Formula & System & Theory & Remark & Lower bound on log10 of the ratio of uptake rates, Ru(0001) to SiO$_2$, at 250 °C & Lower bound on log10 of the ratio of uptake rates, Ru(0001) to SiO$_2$, at 350 °C & log10(uptake rate on Ru(0001) / uptake rate on SiO$_2$) at 250 °C, upper limit & log10(uptake rate on Ru(0001) / uptake rate on SiO$_2$) at 350 °C, upper limit \\
\hline
clean Ru(0001) vs. amorphous SiO$_2$ with 4.1 OH/nm² & initial uptake of tricarbonyl(trimethylenemethane)ruthenium after the inhibitor 1-hexyne (100 Pa; a layer with a one-molecule gap in each cell wherever it stays), P$_{prec}$ = 10 Pa & transition-state theory on r2SCAN+rVV10 (no better than guessing on published processes) & this method missed its lab check on sticking probabilities; first steps on ideal surfaces, not a film's selectivity; one patch of a glass that a learned potential made; the limits are for a further step that takes 1 s or no time; the reference surface relaxed to a lower form; the slab has a lower form; this approach missed its lab check on selectivity; uptake on Ru(0001) is rough & -16.7 & -13.9 & -15.2 & -10.6 \\